First-principles data

[transition-state theory on optB88-vdW//r²SCAN+rVV10] amorphous HfO₂ surface bearing 6.7 OH groups per nm², Hf(NO3)4 adsorbed on a full inhibitor layer of aniline (bound by aniline + OH* → C6H6N* + H2O; 4.2 per nm²), 1.19 nm² supercell, gas pressure 10 Pa (remark: not checked against measurements; one patch of a glass that a learned potential made; with estimated vibrations): log10 of the equilibrium fractional coverage by the intact molecule, ignoring reactions (250 °C) = -8.0
[transition-state theory on rev-vdW-DF2//r²SCAN+rVV10] bare TiN(100) surface, tricarbonyl(trimethylenemethane)ruthenium adsorbed on a full inhibitor layer of butylsilane (bound by SiH3(nBu) → SiC4H11* + ½ H2; 5.6 per nm²), less one molecule per cell,, 1.78 nm² supercell, gas pressure 10 Pa (remark: not checked against measurements; with estimated vibrations): log10 of the equilibrium fractional coverage by the intact molecule, ignoring reactions (250 °C) = -10.0